Computed values

When PdTaF₆ [Fm-3m] is calculated with SOGGA, the polycrystalline P-wave velocity is 3.066 km s⁻¹, the polycrystalline transverse sound velocity is 0.545 km s⁻¹ and the Debye temperature derived from elastic moduli is 69.24 K.

We ran SevenNet-l3i5 (machine-learned potential) on Sr₂ReCdO₆ [Fm-3m] and found that its polycrystalline P-wave velocity is 4.768 km s⁻¹, its polycrystalline transverse sound velocity is 1.628 km s⁻¹ and its Debye temperature derived from elastic moduli is 226.6 K.

When ZrRuCoAl [F-43m] (lattice parameters set to ZrRuCoGa values) is calculated with PET-OMat-S (machine-learned potential), the polycrystalline P-wave velocity is 6.101 km s⁻¹, the polycrystalline transverse sound velocity is 3.325 km s⁻¹ and the Debye temperature derived from elastic moduli is 449.9 K.

When PtCo₃Al₄ [Im-3m] is calculated with MACE-MPA-0 (machine-learned potential), the polycrystalline P-wave velocity is 6.157 km s⁻¹, the polycrystalline transverse sound velocity is 3.264 km s⁻¹ and the Debye temperature derived from elastic moduli is 469.0 K.

When CsK₂TlCl₄ [P2/m] is calculated with GGA-PBEsol, the polycrystalline P-wave velocity is 2.920 km s⁻¹, the polycrystalline transverse sound velocity is 1.558 km s⁻¹ and the Debye temperature derived from elastic moduli is 161.1 K.

We ran MACE-MPA-0 (machine-learned potential) on In₂MnZnF₆ [Fm-3m] and found that its polycrystalline P-wave velocity is 4.587 km s⁻¹, its polycrystalline transverse sound velocity is 2.360 km s⁻¹ and its Debye temperature derived from elastic moduli is 315.1 K.

We ran r²SCAN on TiFe₂Cd [P4/mmm] (remark: doubtful) and found that its polycrystalline P-wave velocity is 4.773 km s⁻¹, its polycrystalline transverse sound velocity is 2.610 km s⁻¹ and its Debye temperature derived from elastic moduli is 350.3 K.

When HfZrAl₄ [F-43m] is calculated with PET-OMAD-S (machine-learned potential), the polycrystalline P-wave velocity is 6.037 km s⁻¹, the polycrystalline transverse sound velocity is 3.701 km s⁻¹ and the Debye temperature derived from elastic moduli is 472.1 K.

We ran r²SCAN on Sc₄P₃Bi [Pm-3m] and found that its polycrystalline P-wave velocity is 5.896 km s⁻¹, its polycrystalline transverse sound velocity is 3.465 km s⁻¹ and its Debye temperature derived from elastic moduli is 414.4 K.

We ran PET-OMat-S (machine-learned potential) on Hf₆ScGaN [F-43m] and found that its polycrystalline P-wave velocity is 4.077 km s⁻¹, its polycrystalline transverse sound velocity is 2.157 km s⁻¹ and its Debye temperature derived from elastic moduli is 266.7 K.

We ran PET-OMat-S+D3(BJ) (machine-learned potential) on Cs₂ThCl₆ [Fm-3m] and found that its polycrystalline P-wave velocity is 2.126 km s⁻¹, its polycrystalline transverse sound velocity is 1.185 km s⁻¹ and its Debye temperature derived from elastic moduli is 120.6 K.

When Mn5Zn [Cmmm] is calculated with GGA-PBEsol, the polycrystalline P-wave velocity is 6.243 km s⁻¹, the polycrystalline transverse sound velocity is 3.217 km s⁻¹ and the Debye temperature derived from elastic moduli is 481.5 K.

When CoIn₂ [Fm-3m] (lattice parameters set to PdIn₂ values) is calculated with PET-OMat-S (machine-learned potential), the polycrystalline P-wave velocity is 3.173 km s⁻¹, the polycrystalline transverse sound velocity is 1.764 km s⁻¹ and the Debye temperature derived from elastic moduli is 206.9 K.

When Ti₆Ga₂O [Fm-3m] is calculated with MACE-MPA-0 (machine-learned potential), the polycrystalline P-wave velocity is 6.295 km s⁻¹, the polycrystalline transverse sound velocity is 2.925 km s⁻¹ and the Debye temperature derived from elastic moduli is 396.8 K.

When TiCuFeAl [F-43m] is calculated with PET-OMat-S (machine-learned potential), the polycrystalline P-wave velocity is 5.780 km s⁻¹, the polycrystalline transverse sound velocity is 2.993 km s⁻¹ and the Debye temperature derived from elastic moduli is 423.3 K.

When AgCu4Sn [F-43m] is calculated with SevenNet-l3i5 (machine-learned potential), the polycrystalline P-wave velocity is 4.032 km s⁻¹, the polycrystalline transverse sound velocity is 1.658 km s⁻¹ and the Debye temperature derived from elastic moduli is 228.8 K.